First-principles data

monoclinic hafnium dioxide in P21/c, No. 14, substitutional In on the Hf site neighboring a Cu interstitial defect (In(Hf)–Cu(i)), in its lowest form at each charge / HSE06 (remark: the supercell may bias an open shell's anisotropy; not checked against measurements) / lowest principal value of the defect elastic dipole, q = +1, Fermi energy at the valence-band maximum (expansion positive) 5.7 eV / intermediate principal double-force moment of the defect (elastic dipole, positive = expansive), charge +1, Fermi level at the top of the valence band 11.4 eV / largest eigenvalue of the defect force-dipole tensor at charge +1, with the Fermi level at the valence band edge (positive when the defect expands the lattice) 15.9 eV